Simulation summary

compound & space group & case & method & result \\
\hline
hexagonal Lu$_{2}$Ni$_{12}$P$_{7}$ & P$\bar{6}$ & +3% equibiaxial strain in (0001) & PBEsol & electronic DOS in a window of about ±0.4 eV centered on the Fermi energy 0.552 states/eV per atom; strain energy per atom 18.83 meV per atom; avg. in-plane stress (+ = tension) 7.633 GPa \\
Cd4SSeTe2 & Pm, #6 & - & PET-OMat-S (machine-learned potential) & K$_{0}$ 40 GPa \\